Formula & Case & Method & Remark & Result \\
\hline
α-quartz SiO2(0001) with 9.7 F per nm² & etch step (*O)2SiF2 + HCl(g) → (*O)SiClF2 + *OH (HCl breaking the Si-O back bond), 1.44 nm² cell & r2SCAN+rVV10 & charges from the smooth valence density & total Bader charge of the atoms that came from the gas (at the transition state) -0.02 e; total Bader charge of the atoms that came from the gas (with the products adsorbed) -0.03 e \\
rutile-phase TiO2 containing 1 Be in place of Ti and 2 F in place of O per 8 formula units & lowest arrangement found, stress-free, space group Cm, the ideal rutile cell's axes a ≤ b, single domain at 0 K and fixed strain & r2SCAN+rVV10 with PBEsol's Born charges and ε∞ & this method missed its lab check; the cell is polar, so this may be a frozen ferroelectric's response; undoped rutile TiO2 comes out much too soft & permittivity between fields of ±1 MV/cm (along c) 87.8; polarization induced by 1 MV/cm (along c) 7.69 μC/cm²; energy density stored at 1 MV/cm (along c) 3.81 J/cm³ \\